amorphous InGaZnO4, O atom (bonded to 1 In, 1 Ga and 1 Zn; 3.27 Å from the defect) at interstitial H (charge +1; as a hydroxyl; nearest metals In at 2.4 Å, In at 2.7 Å, Zn at 2.8 Å, Ga at 2.8 Å and In at 2.9 Å)
functional: r2SCAN meta-GGA
remark: such values missed their lab check; a learned potential made the glass; the sign means little, as η is near 1
¹⁷O quadrupolar coupling constant C_Q: -3.49 MHz
EFG tensor asymmetry: 0.94